Calculations on Ti2Ru3Al (space group P4/mmm) (+2.4% biaxial strain in the (001) plane) with r2SCAN meta-GGA yield a strain normal to the (001) plane of -1.396 %.
Calculations on BaSrSTe (space group R3m) with DFT (PBEsol) yield a lowest optical phonon at the zone centre (negative if imaginary) of 80.74 cm⁻¹, a mean electronic relative permittivity of 5.787, a long-wavelength refractive index (mean over directions) of 2.406 and a birefringence (extraordinary less ordinary index) of -0.022.
Calculations on rhombohedral Er2BiTe (space group No. 166) (at 4.5 GPa) with MS-PBEl yield a density of states within about 0.2 eV of the Fermi level of 3.386 states/eV per atom, a mean Fermi velocity of 0.571 10⁵ m/s, a spin polarisation near the Fermi level of -95.14 % and a largest spin moment on one atom of 2.582 μB.
With HSE06 hybrid DFT, we obtain for Cd5S3Se2 (space group I-4m2) (-1% uniaxial strain along [001]) a lattice constant a of 4.253 Å, a lattice constant c of 29.62 Å, a density of 5.059 g/cm³, a mean distance to the nearest neighbour of 2.583 Å, a shortest distance from Cd to its first shell of neighbours of 2.556 Å and a longest distance from Cd to its first shell of neighbours of 2.645 Å.
Calculations on hexagonal GaS (+2.25% shear strain between [1-100] and [11-20]) with SG4 yield a calculated band gap of 1.58 eV. In the lab, unstrained GaS (P63/mmc) shows a band gap of 2.5 eV.
With SOGGA11-X, we obtain for rhombohedral Al2PSb (space group No. 160) (at 2 GPa) a calculated smallest direct gap of 2.815 eV.
Calculations on CdPb2S3 (space group Immm) (on the lattice of MgPb2S3) with HSE06 hybrid DFT yield a calculated smallest direct gap of 1.719 eV.
With r2SCAN meta-GGA, we obtain for trigonal MgYAu2Hg2 (space group No. 164) a density of 11.78 g/cm³, a mean distance to the nearest neighbour of 2.881 Å, a lattice constant a of 4.743 Å, a lattice constant c of 6.570 Å and a mean distance from the Hg site to its 10 nearest neighbours of 3.054 Å.
With HSE06 hybrid DFT, we obtain for monoclinic WInO4 (space group No. 14) a volume of 12.0 Å³/atom.
With r2SCAN meta-GGA, we obtain for tetragonal Au3Cu (space group No. 139) (-1.2% biaxial strain in the (100) plane) a density of states within about 0.2 eV of the Fermi level of 0.275 states/eV per atom, a mean Fermi velocity of 11.74 10⁵ m/s, an energy relative to the unstrained cell of 0.402 meV/atom and a mean in-plane stress, positive in tension of -0.551 GPa.
Calculations on cubic SrCaAlTaO6 (space group No. 216) with MACE-MPA-0 (machine-learned potential) yield an elastic Debye temperature of 554.5 K.
With HSE06 hybrid DFT, we obtain for cubic SnPtGe (space group No. 216) a calculated band gap of 0.00 eV.
With DFT (PBEsol), we obtain for Pt2AuCu3 (space group P4/mmm) a shear modulus (Hill average) of 44.50 GPa, a Young's modulus (Hill average) of 124.6 GPa, an elastic constant C11 of 213.1 GPa, an elastic constant C12 of 205.8 GPa, an elastic constant C13 of 197.9 GPa and an elastic constant C33 of 234.5 GPa.
Calculations on D019 Fe3Ga (+1.6% uniaxial strain along [0001]) with HSE06 hybrid DFT yield a calculated band gap of 0.00 eV.
With r2SCAN meta-GGA, we obtain for MoTiSiC3 (space group P3m1) a volume of 12.1 Å³/atom.
With SevenNet-l3i5 (machine-learned potential), we obtain for triclinic HgGaAlS3Se (space group No. 1) (-2% biaxial strain in the (010) plane) an energy relative to the unstrained cell of 4.090 meV/atom and a mean in-plane stress, positive in tension of -1.365 GPa.
With r2SCAN meta-GGA, we obtain for monoclinic H2CdO2 (space group No. 8) (+3% biaxial strain in the (001) plane, other dimensions held) a lowest optical phonon at the zone centre (negative if imaginary) of 68.06 cm⁻¹, a mean electronic relative permittivity of 3.169 and a long-wavelength refractive index (mean over directions) of 1.780. Experimentally, unstrained H2CdO2 (P-3m1) has a refractive index of 1.802 (at 589 nm, middle principal value).
With DFT-LDA, we obtain for Ta2NbNi (space group P4/mmm) a density of states within about 0.2 eV of the Fermi level of 1.045 states/eV per atom and a mean Fermi velocity of 3.513 10⁵ m/s.
Calculations on orthorhombic GePb3C3Sn (space group No. 38) with HISS yield a volume of 20.1 Å³/atom.
With PET-MAD-S 1.6 (machine-learned potential), we obtain for ScInF4 (space group C2/c) a shear modulus (Hill average) of 19.68 GPa, a Young's modulus (Hill average) of 46.82 GPa, a Poisson's ratio (Hill average) of 0.190, a longitudinal speed of sound in a polycrystal of 3.571 km/s, a transverse speed of sound in a polycrystal of 2.210 km/s and an elastic Debye temperature of 286.8 K.
With HSE06 hybrid DFT, we obtain for MoSi2-type HfPd2 a lowest optical phonon at the zone centre (negative if imaginary) of 132.4 cm⁻¹.
Calculations on tetragonal RhPtCu4 (space group No. 123) with DFT (PBEsol) yield a density of states within about 0.2 eV of the Fermi level of 0.769 states/eV per atom, a shear modulus (Hill average) of 65.64 GPa, a Young's modulus (Hill average) of 177.7 GPa, an elastic constant C11 of 291.7 GPa, an elastic constant C12 of 148.5 GPa and an elastic constant C13 of 188.8 GPa.
With DFT (PBEsol), we obtain for tetragonal CaMnCoP2 (space group No. 119) (remark: without LO-TO splitting) a highest zone-center phonon of 434 cm-1.
With r²SCAN+D3(BJ), we obtain for Cd3Mg5S6Se2 (space group P3m1) a calculated smallest direct gap of 1.725 eV.